DFT results

- quartz (silica) in P3221, defect pair of carbon at the oxygen position and a copper interstitial defect, net spin 1 μB at charge +2 and 2 μB at charge +1: HISS (remark: may be a broken-symmetry spin state; the spin is unsure; such values missed their lab check) E_em^vert (e⁻ capture, initial q = +2) 6.19 eV, E_abs for electron photoemission to the conduction band from q = +1 (vertical) 8.60 eV, E_em for hole capture at q = +1 (vertical, if radiative) 0.37 eV, optical ionization energy (vertical) for hole detrapping from charge +2 2.78 eV